{"compound": "4H-SiC", "space_group": "P63mc", "system": "Pt on Si's site, 4H polytype, charge +1, spin 1/2, on the hexagonal site of Si, about Cs symmetry", "method": "HSE06", "summed spin population Σρ(C) [electrons]": 0.56, "summed spin population Σρ(Pt) [electrons]": 0.30, "summed spin population Σρ(Si) [electrons]": 0.13}